[r2SCAN] MoMgN2 (space group P6_3mc): density = 5.694 g/cm³, mean distance to the nearest neighbour = 2.025 Å, lattice constant a = 2.940 Å, lattice constant c = 11.55 Å, mean distance from the Mg site to its 4 nearest neighbours = 2.073 Å
[SevenNet-l3i5 (machine-learned potential)] CoRu2Sb (space group Fm-3m), +1% biaxial strain in the (111) plane: volume = 15 Å³/atom
[r2SCAN-L] Sc2Ti2BiSb (space group I4mm): volume = 22 Å³/atom
[MS-PBEl] Pd4MnTi3 (space group P4/mmm): density of states within about 0.2 eV of the Fermi level = 0.561 states/eV per atom
[r2SCAN] Ti5Co6Nb (space group Cmmm), external pressure of 4 GPa: longest distance from Co to its first shell of neighbours = 3.076 Å, change in volume = -2.274 %
[PBE0] AgMgCl3 (space group R-3): calculated band gap = 5.3 eV
[r2SCAN] LuY4P5 (space group I4/m), (001) plane strained biaxially by +1%: lattice constant a = 9.026 Å, lattice constant c = 5.636 Å, density = 4.958 g/cm³, mean distance to the nearest neighbour = 2.818 Å, shortest distance from P to its first shell of neighbours = 2.818 Å, longest distance from P to its first shell of neighbours = 2.880 Å
[PBEsol] Ga2ZnLa (space group Cmcm): density of states within about 0.2 eV of the Fermi level = 0.397 states/eV per atom